DFT results

r2SCAN gives cubic Zn4B6O12Se (space group I-43m) a rms displacement along one axis at 298 K (Zn) of 0.074 Å, a rms displacement along one axis at 298 K (B) of 0.061 Å, a rms displacement along one axis at 298 K (O) of 0.068 Å and a rms displacement along one axis at 298 K (Se) of 0.076 Å. r2SCAN gives orthorhombic BiBaO2I (space group Cmcm) a rms displacement along one axis at 298 K (Ba) of 0.104 Å, a rms displacement along one axis at 298 K (Bi) of 0.097 Å, a rms displacement along one axis at 298 K (O) of 0.110 Å and a rms displacement along one axis at 298 K (I) of 0.132 Å.